Q: What does r2SCAN+rVV10 give for cubic CdSe(110) deposited on TiO₂(110) [P4₂/mnm]?
A: The work of separation is 0.284 J/m², the shortest distance across is 2.47 Å and the interface dipole is 0.424 eV.

Q: What does r2SCAN+rVV10 with HSE06 band edges give for the cubic RbI(100)/orthorhombic Sr₃GeO(010) heterojunction, fit 3?
A: The valence offset (film less substrate) is -4.29 eV and the conduction offset (film less substrate) is -0.341 eV.

Q: What does a dielectric-dependent hybrid with spin–orbit coupling give for the β-In0.25Al0.75GaO3/β-AlGa0.5In0.5O3 heterojunction, pseudomorphic on β-AlGa0.5In0.5O3(010)?
A: The electron barrier from the first layer into the second is -0.440 eV, the calculated first layer's gap is 5.47 eV and the calculated second layer's gap is 5.14 eV.

Q: What does r2SCAN+rVV10 give for MAX-phase Ti₂AlN(0001) deposited on C15 MgCu₂(100), fit 2?
A: The work of separation is 3.70 J/m², the shortest distance across is 2.52 Å and the contact potential is 0.666 eV.

Q: What does r2SCAN+rVV10 with HSE06 band edges give for P-4m2 Si3Ge(210) [diamond structure (310)] on I4mm Pb2ZrTiO6(100) [perovskite (110)]?
A: The valence offset (film less substrate) is 3.16 eV.

Q: What does r2SCAN+rVV10 with HSE06 band edges give for Pnma YCuS2(100) on Cmcm SnSe(111), fit 2?
A: The valence offset (film less substrate) is -1.16 eV and the conduction offset (film less substrate) is 1.01 eV.

Task: estimate the r2SCAN+rVV10 result for monoclinic Pt₆Si₅(001) deposited on trigonal TiS₂(0001) (remark: this method failed a lab check: work of separation).
Answer: work of separation 1.53 J/m²

Task: estimate the r2SCAN+rVV10 result for Cmcm Gd3NbO7(100) on Fd-3m La2Zr2O7(110).
Answer: work of separation 1.88 J/m², shortest distance across 2.14 Å and interface dipole -0.915 eV

Task: estimate the r2SCAN with HSE06 band edges result for the Pt₂Ge–Ge(100) interface (remark: this method failed a lab check: a barrier's change between two nitrides or other such compounds on Si or Ge).
Answer: electron barrier 0.720 eV and hole barrier -0.0675 eV

Task: estimate the r2SCAN result for the TiAl–CdS(0001) interface.
Answer: interface energy -0.423 J/m²

Task: estimate the r2SCAN result for tetra-auricupride (AuCu).
Answer: shear modulus 31 GPa and Young's modulus 86 GPa
Experiment gives AuCu (fcc, Fm-3m) a Young's modulus of 102.97 GPa (polycrystal).

Task: estimate the r2SCAN+rVV10 result for cubic FeRh(110) deposited on cubic Cu₃VS₄(110).
Answer: shortest distance across 2.26 Å and interface dipole -0.737 eV

Task: estimate the r2SCAN+rVV10 result for trigonal Te(10-10) deposited on tetragonal ScVO₄(100).
Answer: work of separation 0.334 J/m², shortest distance across 3.21 Å and interface dipole -0.660 eV

Task: estimate the r2SCAN+rVV10 result for rhombohedral GeTe(11-20) deposited on stannite Cu₂CdGeTe₄(110).
Answer: work of separation 0.586 J/m², shortest distance across 2.41 Å and interface dipole -0.0388 eV

Task: estimate the r2SCAN+rVV10 with HSE06 band edges result for the half-Heusler ThNiSn(110)/cubic BAs(110) heterojunction.
Answer: valence offset (film less substrate) 0.148 eV and conduction offset (film less substrate) -1.37 eV

Task: estimate the r2SCAN+rVV10 result for orthorhombic SnS(100) deposited on hexagonal CrSi₂(10-10).
Answer: shortest distance across 2.34 Å